DFT results

adsorbed CoO on Co(0001) was studied in rev-vdW-DF2, where its shortest bond from adsorbate Co to surface Co equals 2.21 Å, its shortest bond from adsorbate O to surface Co equals 1.92 Å and its Co-O bond length within the adsorbate equals 1.96 Å.